First-principles data

Calculations on trigonal CrTiO2 (P-3m1) with DFT-PBE (remark: doubtful) yield a D_calc of 5.310 g/cm^3, an average nearest-neighbor distance ⟨dNN⟩ of 2.160 Å, an a of 2.953 Å, a unit-cell parameter c of 5.462 Å and a ⟨dNN⟩ (O site, 6-fold coordination) of 2.185 Å.

Calculations on monoclinic Cd3SnSe2Te2 (C2/m) with DFT-PBEsol yield an a of 13.81 Å, a lattice parameter b of 4.182 Å, a unit-cell parameter c of 7.196 Å, a D_calc of 7.066 g/cm^3, an average nearest-neighbor distance ⟨dNN⟩ of 2.851 Å and a cell angle beta (conventional cell) of 100.6 °.